The (110) surface of Y3Ni (Pnma) (t_film = 8.3 Å) was studied in PET-OMat-S (machine-learned potential), where its surface formation energy equals 0.9 J m⁻².